Simulation summary

When the splitting of surface-bound HI into hydrogen and iodine adatoms on the (111) face of rhodium already carrying 9.9 CO per square nanometer (1.01 nm² of surface per periodic cell) is calculated with rev-vdW-DF2, the I-H bond length in the transition state (breaking bond) is 1.69 angstrom, the TS imaginary mode frequency with a frozen slab (absolute value) is 509 cm-1, the net charge on the adsorbate at the saddle point (Bader partitioning) is 0.29 e and the zero-point vibrational energy correction to the forward reaction barrier is -0.03 eV.